Within derived from AMSET without the carriers' screening of phonons (r2SCAN's bands fitted to HSE06's, with spin-orbit coupling), and from the phonons' Boltzmann equation (r2SCAN+rVV10), Sr3Ga2P4 (space group C2/c, monoclinic) is found to have a peak p-type ZT at 600 K with the lattice thermal conductivity scaled from 300 K of 0.159.
BaGe2O5 (space group Cmce) was studied in derived from AMSET without the carriers' screening of phonons (r2SCAN's bands fitted to HSE06's, with spin-orbit coupling), and from the phonons' Boltzmann equation (r2SCAN+rVV10), where its peak p-type ZT at 600 K with the lattice thermal conductivity scaled from 300 K equals 0.026.
CuMg2InS4 (space group I-42m, tetragonal) was studied in derived from AMSET without the carriers' screening of phonons (r2SCAN's bands fitted to HSE06's, with spin-orbit coupling), and from the phonons' Boltzmann equation (r2SCAN+rVV10), where its peak p-type ZT at 600 K with the lattice thermal conductivity scaled from 300 K equals 0.133.
Within derived from AMSET without the carriers' screening of phonons (r2SCAN's bands fitted to HSE06's, with spin-orbit coupling), and from the phonons' Boltzmann equation (r2SCAN), α-Al2O3 is found to have a peak p-type ZT at 600 K with the lattice thermal conductivity scaled from 300 K of 0.0224.